We ran PBEsol on HSE06 geometries on indium-site cadmium complexed with indium-site cadmium in zinc-blende InP (F-43m) (charge -1, spin 1/2, about C2v symmetry, nucleus: In with 4 P at 2.55 to 2.57 Å, 6.4 Å from the atom with the most spin, mean of 2 alike) (remark: probably depends on the cell's size; rough, as it's sensitive to the k-mesh; the isotropic part lacks core polarization) and found that its isotropic part of the ¹¹⁵In hyperfine interaction is -12.3 MHz and its ¹¹⁵In dipolar hyperfine coupling T (A∥ = A_iso + 2T) is 4.57 MHz.
When an O atom (neighbours Ga at 1.86 Å (which has 4 O), In at 2.13 Å (5 O), In at 2.14 Å (6 O); 3.25 Å from the defect) at an O vacancy (charge +2; the missing O was bonded to 2 In and 1 Ga; nearest metals In at 2.1 Å, In at 2.4 Å, Ga at 2.8 Å, Ga at 3.1 Å and Zn at 3.3 Å) in amorphous In-Ga-Zn-O (In:Ga:Zn = 2:3:1) is calculated with r2SCAN (remark: not checked against measurements; a learned potential made the glass; includes a lasting rearrangement of the glass; without the cell's charged background, about 0.2 eV higher per unit of positive charge; with the core hole its sign may differ), the initial-state contribution to the O 1s binding energy shift from the average over O atoms in the defect-free film is -0.34 eV and the initial-state O 1s core-level binding energy shift relative to the same atom in the defect-free structure is -0.64 eV.
We ran binary-encounter-Bethe (BEB) theory on G0W0 levels//ωB97X-D3(BJ) on gaseous Si(OMe)2(OiPr) (name: isopropoxodimethoxosilicon) (remark: not checked against measurements) and found that its total ionization cross section at an incident electron energy of 8 eV is 0.0149 Å², its total ionization cross section at an incident electron energy of 10 eV is 0.240 Å², its total ionization cross section at an incident electron energy of 12 eV is 0.703 Å², its total ionization cross section at an incident electron energy of 15 eV is 2.63 Å², its total ionization cross section at an incident electron energy of 20 eV is 7.43 Å² and its total ionization cross section at an incident electron energy of 30 eV is 14.8 Å².
When I-doped InGaZnO4 (R3m, 6.25% of O sites substituted, 3.1×10²¹ cm⁻³) (Ga and Zn on distinct layers, neutral supercell dopants, site coordinated by 1 Ga + 3 Zn, host r2SCAN lattice constants, SOC neglected) is calculated with HSE06 on r2SCAN geometries (remark: not checked against measurements; the structure may be peculiar to so small a cell; its carriers are neither clearly free nor bound; the valence band edge is ill-defined), the theoretical mean energy of the in-gap dopant band (VBM = 0) is 0.22 eV, the theoretical minimum energy E_min of the impurity-derived gap states (vs. VBM) is -0.01 eV, the theoretical maximum energy of the in-gap impurity band (IB), referenced to Ev is 0.38 eV, the electron occupancy of the impurity band in the bandgap is 100 %, the proportion of the impurity-induced gap states residing on iodine is 36 % and the weight of the in-gap impurity band on the neighbors of I is 10 %.
We ran r2SCAN on Ca migration by the vacancy mechanism in Ru (P63/mmc) (on Ru's site, paired with a vacancy of Ru) and found that its calcium Bader net charge in the minimum-energy state is 1.17 e, its μ(Ca) in the lowest-energy state is 0 Bohr magnetons, its ΔV_rel (ground state) is 3.7 Å^3 and its shortest Ca-Ru distance in the lowest-energy state is 2.61 Å.
We ran r2SCAN on silicon-site titanium complexed with an interstitial fluorine atom in 4H-SiC (4H polytype, charge +1, nearly C3v symmetry, atom: the defect's F, with 1 C and 1 Ti as neighbours) and found that its angle at the fluorine atom between its bonds to C and Ti is 177 deg.
We ran r2SCAN+rVV10 on the band of the symmetric Rh-F stretch of F bonded to three Rh (one mode per cell) at the reacting site before the step F* + H* → HF (earlier: HF dissociates at a bond to H) on pristine Rh(111) (lateral cell size 1.0 nm²) (remark: not checked against measurements) and found that its IR intensity per cell with the field normal to the surface is 7.4 km/mol.
We ran ωB97M-V/SMD//B3LYP-D4 with no outer waters and a literature proton hydration energy on the aqueous half-reaction [WO2Cl2(H2O)2] + e⁻ ⇌ [WOCl2(OH)2(H2O)]⁻ (remark: this method missed its lab check; the method's mean absolute error on like measurements is 0.49 V) and found that its E°_red (vs. SHE) is 0.17 V.
When an H atom (of a hydroxyl; nearest O at 0.965 and 2.18 Å; its O has Zn at 2.00 Å (which has 5 O), In at 2.26 Å (4 O)) at interstitial H (charge -1; as a hydroxyl; nearest metals Ga at 2.4 Å, Zn at 2.4 Å, In at 2.7 Å, Ga at 3.0 Å and Ga at 3.0 Å) in amorphous In-Ga-Zn oxide (In:Ga:Zn = 1:3:2) is calculated with HSE06 on r2SCAN geometries (remark: such values missed their lab check, which had only other elements; a learned potential made the glass; metals trap two of the electrons, and in HSE06 such forms are almost never as stable as charge +1), the C_Q(²H) is 0.303 MHz and the EFG asymmetry parameter η is 0.02.
We ran LAK on r2SCAN geometries on an O atom (bonded to 3 Ga; 3.01 Å from the defect) at an O vacancy holding two H (charge +2; as one H on metal and a hydroxyl; the missing O was bonded to 2 In and 1 Ga; nearest metals Ga at 1.9 Å, In at 2.3 Å, In at 2.4 Å, In at 3.4 Å and Ga at 3.5 Å) in amorphous In-Ga oxide (In:Ga = 1:2) (remark: such values missed their lab check; a learned potential made the glass; includes a lasting rearrangement of the glass) and found that its oxygen-17 quadrupolar coupling C_Q is 4.66 MHz.
When missing O atom with S added, near the boundary of amorphous Al2O3 on amorphous In3GaZn2O8 (0.4 Å into the a-Al2O3 from interface 1) is calculated with HSE06 (remark: one site in one model; a lower structure may be missing; the passivant doesn't stay bonded at the defect; its depth differs with its charge; not checked against measurements), the passivation energy referenced to crystalline orthorhombic S8, negative when exothermic, with EF at mid-gap of amorphous In3GaZn2O8 is 0.62 eV and the energy of the passivation reaction with H2S that releases H2 (negative = exothermic), EF at midgap of amorphous In3GaZn2O8 is 1.04 eV.
When La migration by the vacancy mechanism in OsAl (Pm-3m) (starting from La on Os's site and a vacancy of Os, whose lowest pair has La moved to Al's site) is calculated with RPBE on r2SCAN geometries (remark: not checked against measurements; the host rearranges differently round the pair and the lone vacancy), the solute–vacancy binding enthalpy at 0 K (positive when the pair is bound) is 0.43 eV.
When an O atom (bonded to 1 In and 2 Ga; 3.90 Å from the defect) at interstitial H (charge +1; as a hydroxyl; nearest metals Ga at 2.5 Å, Zn at 2.5 Å, Zn at 2.6 Å, In at 2.8 Å and Ga at 3.0 Å) in amorphous In-Ga-Zn-O (In:Ga:Zn = 1:2:1) is calculated with r2SCAN (remark: not checked against measurements; a learned potential made the glass; without the cell's charged background, about 0.2 eV higher per unit of positive charge; with the core hole its sign may differ), the initial-state contribution to the O 1s binding energy shift from the average over O atoms in the defect-free film is -0.21 eV and the initial-state O 1s core-level binding energy shift relative to the same atom in the defect-free structure is -0.01 eV.
We ran HSE06 on r2SCAN geometries on an O atom (bonded to 1 In and 3 Zn; 3.88 Å from the defect) at an O vacancy (charge 0; the missing O was bonded to 3 In and 1 Zn; nearest metals In at 1.8 Å, In at 2.0 Å, Zn at 2.5 Å, In at 2.7 Å and In at 3.5 Å) in a-InZnO (In:Zn = 1:3) (remark: such values missed their lab check; a learned potential made the glass; it may ionize in a larger cell) and found that its oxygen-17 quadrupolar coupling C_Q is 2.36 MHz.
When the band of the antisymmetric Si-C stretch of CH3 bonded to Si (mixed with the rock of CH3 bonded to Si; 2 modes per cell) at the reacting site after the step N-H* + SiMe3(NMe2) → N-SiMe3* + HNMe2 on GaN(10-10), with one NH2 on each top Ga and one H on each top N (1.0 nm² cell) is calculated with rev-vdW-DF2 (remark: the product may have lower forms), the average interatomic distance in the bonds that stretch is 1.887 Å.
When the gas-phase protolysis Rh(CH2CHCHCH2)Cp + HBr → Rh(CH2CHCHCH2)Br + CpH is calculated with ωB97M-V//ωB97X-D3(BJ) (remark: this method missed its lab check on transition metals' reaction enthalpies), the molar reaction enthalpy ΔrH at T = 298 K is 79.0 kJ mol⁻¹, the free enthalpy of reaction ΔrG at 100 °C and 1 bar is 63.3 kJ mol⁻¹, the free enthalpy of reaction ΔrG at 200 °C and 1 bar is 59.6 kJ mol⁻¹, the free enthalpy of reaction ΔrG at 300 °C and 1 bar is 56.1 kJ mol⁻¹ and the free enthalpy of reaction ΔrG at 400 °C and 1 bar is 52.8 kJ mol⁻¹.
When germanium-site tin complexed with the silicon vacancy in zinc-blende SiGe (F-43m) (ordered alloy, charge state 0, S = 1, approximate C3v symmetry) is calculated with DD-PBE0 on HSE06 geometries (remark: the ground state is unsure; probably depends on the cell's size), the total spin population on the Ge atoms is 1.17 electrons, the total spin population on the Si atoms is 0.83 electrons and the total spin population on the Sn atoms is 0.01 electrons.
We ran RPBE//r2SCAN+rVV10 on the etch step (*Si)2(*SiH)Si(OH) + HBr(g) → (*Si)2(*SiH)SiBr + H2O(g) (HBr replacing OH) on Si(100)-(2×1):H,OH in which every dimer carries one OH and one H and every OH sits on the same side of the row (lateral cell area of 1.18 nm²) (remark: not checked against measurements; a proton is already shared or passed in the adsorbed state; the surface is metastable, as it has a lower form) and found that its adsorption energy before reaction (negative if bound) is 0.12 eV.
When interstitial H near the interface of GeO2 on Ge(001) (0.3 Å into the amorphous GeO2 from interface 2, bonded to 1 O at charge +1, bonded to 1 O at charge -1, Fermi level at the VBM of Ge, against H2 molecules) is calculated with HSE06 (remark: one site in one model; the H stays a proton, with its electrons on the stack's own atoms; not checked against measurements), the defect formation energy E_f for q = 0 is 0.82 eV.
We ran HISS on interstitial H near the interface of nitrided SiO2 on Si(110) (amorphous SiO2 layer, 5.1 Å away from interface 2, bonded to 1 oxygen when the charge is +1 and to 1 silicon when it is -1) (remark: one site in one model; shallow levels aren't counted; its depth differs with its charge) and found that its q(EF = E_VBM), Si is 1 e and its stable charge state with the Fermi level at the conduction band minimum of Si is -1 e.
When the band of the antisymmetric deformation of CH3 bonded to Si (6 modes per cell) at the reacting site after the step SiMe3(NMe2) → SiMe3* + NMe2* on bare α-quartz SiO2(0001), closed by siloxane bridges (1.4 nm² cell) is calculated with r2SCAN+rVV10 (remark: such values missed their lab check in r2SCAN+rVV10; the product may have lower forms), the intensity-weighted mean harmonic frequency is 1449 cm⁻¹ and the harmonic vibrational frequency upon H-to-D isotopic substitution is 1044 cm⁻¹.
When a rearranged form of fluorinated α-Al2O3(1-102), with terminal F and bridging F, after adsorbing 4.9 HF per nm² (1.22 nm² cell) is calculated with r2SCAN+rVV10 (remark: a rebuilt layer, which a real surface needn't reach; from a provisional projection), the pre-modification mean ICOHP of the back bonds to Al that survive, at surface F that becomes bonded to 1 added H is -4.70 eV and the mean ICOHP of the intact F–Al back bonds after modification, for surface F bonded to 1 added H is -5.67 eV.
We ran ωB97M-V/C-PCM//B3LYP-D4 on the aqueous cleavage of the Si-N bond of SiCl(OH)2-NHSiH3 (a cluster model of nitride with leftover Cl) by H2PO4⁻ (explicit solvation by 3 further H2O, 1 mol dm⁻³ etchant, by an associative mechanism) (remark: this method missed its lab check; the change with temperature is unreliable; ωB97M-V's Si-N barriers are far below those from measured etch rates) and found that its base-10 logarithm of the per-bond Eyring rate in s⁻¹ at 80 °C and an etchant concentration of 1 mol L⁻¹ is 7.5 and its base-10 logarithm of the per-bond Eyring rate in s⁻¹ at 160 °C and an etchant concentration of 1 mol L⁻¹ is 6.5.
When dissolved Sc in RuTi (Pm-3m) (rich limits set by the pure elements or spontaneous vacancies, ignoring other compounds) is calculated with RPBE on r2SCAN geometries (remark: the same calculation in r2SCAN missed its lab check; this route is in doubt), the equilibrium activation energy for diffusion by the Ti vacancy mechanism, relative to its most stable site (Ru-rich limit) is 4.37 eV and the equilibrium Ea for Ti-vacancy-assisted diffusion from the ground-state site, Ti-rich is 5.85 eV.
When the monocation [Fe(C2HO4)(H2O)4]⁺ in water solution (octahedral, quintet, ligand bound by 2 carboxyl O, protonated at carboxyl O; ligand, in any protonation state: oxalate) is calculated with B3LYP-D4/C-PCM with no outer waters, the O–H distance for the bond involving the most positive hydrogen atom is 0.982 Å, the E_ZPE is 353.1 kJ mol⁻¹ and the coordination number of the Fe center is 6.
When an O atom (bonded to 2 In and 1 Ga; 2.38 Å from the defect) at interstitial H (charge -1; as H on metal; nearest metals Zn at 1.7 Å, In at 1.8 Å, In at 2.8 Å, In at 2.8 Å and Ga at 3.4 Å) in amorphous In-Ga-Zn-O (In:Ga:Zn = 3:1:2) is calculated with LAK on r2SCAN geometries (remark: such values missed their lab check; a learned potential made the glass; usually not the lowest form at this charge), the oxygen-17 quadrupolar coupling C_Q is 5.05 MHz.
When a Cl atom (in Cl2P; bonded to P, and to Hf of the surface; one of 2 alike) of reacted PCl3 (split into Cl2P (on Hf and O) and Cl (on Hf)) on HfO2(-111) (monoclinic, clean surface) (coverage = 0.76/nm2) is calculated with PBEsol ΔSCF on r2SCAN+rVV10 geometries (remark: its lab check passed, but had no case like this; other products may be lower), the BE(Cl 2p3/2) relative to E_vac of the surface prior to adsorption (single-line experimental calibration) is 204.89 eV.
When a freestanding ZrO2 membrane with (001) faces and 6 cation layers, derived from the polar oIII polymorph (Pca2_1) (P along c, 1×2 supercell, 2 × (OH⁻ on the P+ face, H⁺ on the P− face), 1 La_Zr and 1 H_i per 53 Å² cell, dopants in the surface cation layer of the P− face) is calculated with LDA on r2SCAN+rVV10 geometries (remark: the same calculation in r2SCAN+rVV10 missed its lab check; includes a rearrangement of a face with the dopants in the middle), the E_seg vs. slab center (negative favors segregation) is -1.684 eV per La.
We ran r2SCAN with half a core hole on an O atom (neighbours In at 2.05 Å (which has 5 O), In at 2.08 Å (6 O), In at 2.12 Å (6 O); 3.73 Å from the defect) at an O vacancy (charge 0; the missing O was bonded to 2 In and 1 Ga; nearest metals Ga at 1.1 Å, In at 2.0 Å, In at 3.0 Å, Zn at 3.2 Å and In at 3.6 Å) in InGaZnO4 (amorphous, quench rate = 270 K/ps) (remark: such values missed their lab check; a learned potential made the glass; includes a lasting rearrangement of the glass) and found that its O K-edge onset energy relative to that of the same atom in the defect-free cell is -0.97 eV and its E_centroid(with defect) − E_centroid(without defect) for the same atom's O K-edge absorption is -0.13 eV.
When aluminum-site iridium in w-AlN (charge -1, spin 3/2, about C3v symmetry, nucleus: Ir with 4 N at 2.10 to 2.14 Å, part of the defect and with the most spin) is calculated with PBEsol on HSE06 geometries (remark: transition-metal guests' couplings missed their lab check; the orbital term is left out, and may be large; the isotropic part lacks core polarization), the anisotropic ¹⁹³Ir hyperfine constant b (A∥ = a + 2b) is 1.22 MHz.
When an In vacancy with added 2 H near the interface of amorphous HfO2 on amorphous In2O3 (3.0 Å into the amorphous In2O3 from interface 1) is calculated with HSE06 (remark: one site in one model), the net magnetic moment (spin only) in charge state 0 is 1 Bohr magnetons and the maximum on-site spin moment from Hirshfeld partitioning, on O, charge state 0 is 0.69 Bohr magnetons.
We ran r2SCAN + one-dimensional multiphonon theory with HSE06 coupling on the aluminum vacancy in zinc-blende AlAs (F-43m) (total magnetization (μB): 1 for q = -2, 0 for q = -3) (remark: the carrier changes its orbital on the way; such values missed their lab check badly, and real capture can be far faster) and found that its direct multiphonon electron capture cross-section at 300 K, charge state -2 is 1.4e-20 cm².